We ran DFT-PBEsol on MgHgZn₂TeSe₃ (space group Cm, #8) (biaxial ε∥ = +3%, (001) plane) and found that its directional harmonic mean hole mass ⟨1/mh*⟩⁻¹ is 0.205 mₑ, its total energy per atom referenced to zero strain is 7.275 meV/atom and its mean in-plane stress (negative in compression) is 1.481 GPa. When C10H22MgN4O16P4 (space group P-1) (at 8 GPa) is calculated with rVV10, the directional harmonic mean hole mass ⟨1/mh*⟩⁻¹ is 3.034 mₑ. When Li₂SiSe₂S (space group Cmc2₁, #36) is calculated with vdW-DF2, the directional harmonic mean hole mass ⟨1/mh*⟩⁻¹ is 1.042 mₑ. We ran DFT-PBEsol on B8AsP3Sb4 (space group C2) and found that its directional harmonic mean hole mass ⟨1/mh*⟩⁻¹ is 0.269 mₑ.